We ran HSE06 at r2SCAN's lattice on C incorporated on the Al sublattice in α-alumina (charge +1, C3 symmetry) and found that its mean distance from C to 3 O neighbours (for the defect's C) is 1.292 Å.
We ran PBEsol at r2SCAN's lattice on C in an interstitial position in β-gallium oxide (C2/m) (charge +4, Cs symmetry) (remark: further local modes may be missing) and found that its mean distance from C to 3 O neighbours (for the defect's C) is 1.298 Å.